DFT results

Sc4GeSe3 (Pmmm) by PBEsol => average volume per atom 19.9 Å³/atom